Computed values

gaseous Ta(OMe)3, name: trimethoxotantalum by r2SCAN-D4//ωB97X-D3(BJ) (remark: not checked against measurements) → first vertical ionization energy 5.58 eV, adiabatic ionization energy (AIE) 5.50 eV
gaseous RuHCl, name: chlorohydridoruthenium by r2SCAN-D4//ωB97X-D3(BJ) (remark: not checked against measurements; a ground state's spin is unsure) → first vertical ionization energy 9.54 eV, adiabatic ionization energy (AIE) 8.36 eV, EA_vert 2.06 eV, EA_adiab 2.10 eV
gaseous Mg(OH)(OiPr), name: hydroxo(isopropoxo)magnesium by ωB97M-V//ωB97X-D3(BJ) (remark: not checked against measurements) → first vertical ionization energy 9.38 eV, adiabatic ionization energy (AIE) 8.89 eV, EA_adiab 0.26 eV, anion vertical electron detachment energy (VEDE) 1.02 eV
gaseous WCl3Br2, name: dibromotrichlorotungsten by ωB97M-V//ωB97X-D3(BJ) (remark: not checked against measurements; far from the other functionals) → first vertical ionization energy 8.80 eV, adiabatic ionization energy (AIE) 8.67 eV, anion vertical electron detachment energy (VEDE) 3.87 eV
gaseous BMeBr, name: bromo(methyl)boron by ωB97M-V//ωB97X-D3(BJ) (remark: not checked against measurements) → first vertical ionization energy 7.82 eV, EA_vert 0.35 eV, EA_adiab 0.87 eV, anion vertical electron detachment energy (VEDE) 1.55 eV
gaseous tBuF, name: tert-butyl fluoride by CCSD(T)//ωB97X-D3(BJ) → first vertical ionization energy 11.76 eV, adiabatic ionization energy (AIE) 10.58 eV
gaseous SiMe2Cl2, name: dichlorodimethylsilane by CCSD(T)//ωB97X-D3(BJ) (remark: not checked against measurements) → first vertical ionization energy 11.03 eV, adiabatic ionization energy (AIE) 10.31 eV
gaseous AsHF2, name: difluoroarsine by CCSD(T)//ωB97X-D3(BJ) → first vertical ionization energy 11.35 eV
gaseous Rh(CO)(NH3), name: ammine(carbonyl)rhodium by B2GP-PLYP-D3(BJ)//ωB97X-D3(BJ) (remark: not checked against measurements) → first vertical ionization energy 7.19 eV, EA_vert 0.97 eV, EA_adiab 1.17 eV, anion vertical electron detachment energy (VEDE) 1.24 eV
gaseous GeMe3I, name: iodotrimethylgermane by B2GP-PLYP-D3(BJ)//ωB97X-D3(BJ) (remark: not checked against measurements) → first vertical ionization energy 8.96 eV, adiabatic ionization energy (AIE) 8.65 eV, adiabatic EA (anion relaxes to weakly associated fragments) 0.06 eV
gaseous InCl3(CO), name: carbonyltrichloroindium by ωB97M-V//ωB97X-D3(BJ) (remark: not checked against measurements) → first vertical ionization energy 11.58 eV, adiabatic ionization energy (AIE) 10.63 eV, EA_vert 0.50 eV
gaseous MoCl(CO)3, name: tricarbonylchloromolybdenum by r2SCAN-D4//ωB97X-D3(BJ) (remark: not checked against measurements) → first vertical ionization energy 8.76 eV, adiabatic ionization energy (AIE) 8.52 eV, EA_vert 3.06 eV, EA_adiab 3.51 eV, anion vertical electron detachment energy (VEDE) 3.77 eV